Within RPBE//rev-vdW-DF2, the reaction RhCp(CO)2* + O* → Rh(CO)2* + cyclo[CH(O)CHCHCHCH]* on Rh(211) precovered with 7.9 O per nm² (1.78 nm² cell) (remark: the layer rearranges into a higher form than its reference, and a lower one may exist; the clean surface's cell may differ in width) is found to have a change in transition-state energy from the clean surface, with both energies relative to the gas of 3.79 eV.
Within DFT (r2SCAN), the point defect Si_Al in 2H-AlN (charge -1, Cs symmetry) is found to have a mean separation of the defect's silicon atom from 3 neighbouring nitrogen atoms of 1.808 Å and a total spin magnetic moment of 0 Bohr magnetons.